DFT results

With band alignment in G0W0 (on r2SCAN's bands), we obtain for a (001) slab of Cs$_3$Mg$_2$ZnAs$_3$ [C2/m, #12] a quasiparticle ionisation energy (IE) from G_0W_0 of 2.05 eV and a one-shot GW electron affinity at the most stable facet of 0.18 eV. Calculations on a (01-12) slab of NaBa$_2$PI$_2$ [P-3m1, #164] with band alignment in G0W0 (on r2SCAN's bands) yield a quasiparticle ionisation energy (IE) from G_0W_0 of 4.46 eV and a one-shot GW electron affinity at the most stable facet of 1.76 eV. With band alignment in G0W0 (on r2SCAN's bands), we obtain for a (110) slab of RbGaTe$_2$ [I4/mcm, #140] (remark: about 2.2 eV more on a face of like energy) a quasiparticle ionisation energy (IE) from G_0W_0 of 4.02 eV and a one-shot GW electron affinity at the most stable facet of 1.95 eV. Calculations on a (010) slab of ZnSbO$_3$F [Immm, #71] with band alignment in G0W0 (on r2SCAN's bands) yield a quasiparticle ionisation energy (IE) from G_0W_0 of 9.87 eV and a one-shot GW electron affinity at the most stable facet of 6.18 eV. With band alignment in G0W0 (on r2SCAN's bands), we obtain for the (110) surface of ScP [F-43m] a quasiparticle ionisation energy (IE) from G_0W_0 of 6.17 eV and a one-shot GW electron affinity at the most stable facet of 3.57 eV. With band alignment in G0W0 (on r2SCAN's bands), we obtain for a (001) slab of CsAl$_3$Sb$_2$Te$_2$ [I-4m2, #119] a quasiparticle ionisation energy (IE) from G_0W_0 of 2.54 eV and a one-shot GW electron affinity at the most stable facet of 0.29 eV. Calculations on a (0001) slab of CdCl$_2$ (cadmium chloride) [P-3m1, #164] with band alignment in G0W0 (on r2SCAN's bands) yield a quasiparticle ionisation energy (IE) from G_0W_0 of 9.81 eV and a one-shot GW electron affinity at the most stable facet of 3.83 eV. With band alignment in G0W0 (on r2SCAN's bands), we obtain for the (100) surface of Cs3AuI2 [Amm2] (remark: about 3.1 eV more on a face of like energy; a learned potential puts a cut that couldn't be used 0.07 J/m² lower) a quasiparticle ionisation energy (IE) from G_0W_0 of 4.43 eV, a depth of the G0W0 quasiparticle conduction band edge below the vacuum level of 0.07 eV and a hole barrier height from Si (G0W0, most stable facet) of -1.50 eV. With band alignment in G0W0 (on r2SCAN's bands), we obtain for a (311) slab of Pb$_2$TiO$_6$ [Pbcn, #60] a quasiparticle ionisation energy (IE) from G_0W_0 of 8.57 eV and a one-shot GW electron affinity at the most stable facet of 6.59 eV. Calculations on a (001) slab of LiScU$_2$O$_4$Cl$_8$ [P-1, #2] with band alignment in G0W0 (on r2SCAN's bands) yield a quasiparticle ionisation energy (IE) from G_0W_0 of 9.46 eV and a depth of the G0W0 quasiparticle conduction band edge below the vacuum level of 4.49 eV. With band alignment in G0W0 (on r2SCAN's bands), we obtain for a (001) slab of FrAl$_2$SbTe$_2$ [P-4m2, #115] a quasiparticle ionisation energy (IE) from G_0W_0 of 2.65 eV and a one-shot GW electron affinity at the most stable facet of 0.48 eV. Calculations on the (100) surface of BiGaHf2Ti4O16 [P2] with band alignment in G0W0 (on r2SCAN's bands) (remark: a learned potential puts a cut that couldn't be used 0.19 J/m² lower) yield a quasiparticle ionisation energy (IE) from G_0W_0 of 7.38 eV and a one-shot GW electron affinity at the most stable facet of 4.11 eV.